Computed values

Crystal, Space group, Case, Functional, Result
B2 VRu, "Pm-3m, cubic", "molybdenum substitutional on ruthenium, 1 in 16", optB88-vdW, density of states within about 0.4 eV of the Fermi level 1.423 states/eV per atom
Sc6CuSe2, "P-62m, hexagonal", -, LAK, density of states within about 0.4 eV of the Fermi level 0.925 states/eV per atom
SrInP, Pnma, "(100) surface, 11.1 Å film", DFT (r2SCAN), mean distance to the nearest neighbour 2.669 Å; distance between the film's outermost nuclei 9.493 Å; shortest distance between two atoms 2.447 Å
Zr2InGa2, "P4/mbm, tetragonal", -, hybrid DFT (HSE06), density of states within about 0.4 eV of the Fermi level 0.354 states/eV per atom